With DFT (r2SCAN), we obtain for MnAlGe (manganese aluminum germanide) (Pnma, No. 62) (at 300 K) an a-axis phonon thermal conductivity κ_ph of 3.5 W/(m K), a lattice thermal conductivity along the b axis of 4.0 W/(m K) and a κ_L,c of 3.6 W/(m K).